| Formula | Case | Theory | Remark | EB(Ti 2p3/2) + Φ(adsorbate-free surface) − EB(Ti 2p3/2 of Ti bonded to 4 Cl in gas-phase TiCl4) [eV] |
|---|---|---|---|---|
| NH-terminated TiN(111) (1 ML of NH on the sites of the next N layer) | Ti atom (in Cl3Ti; bonded to 3 Cl, and to 3 N of the surface) of the adsorbed product of the step N-H* + TiCl4 → N-TiCl3* + HCl, at a coverage of 1.08/nm² | PBEsol ΔSCF on r2SCAN+rVV10 geometries | not checked against measurements; an idealized termination; the product may have lower forms; less sure for a transition metal in a compound | -6.32 |